Simulation summary

Within r2SCAN+rVV10, Rb2TlBi in P21/m is found to have a mass-specific isochoric heat capacity at 298 K of 0.169 J/(g K).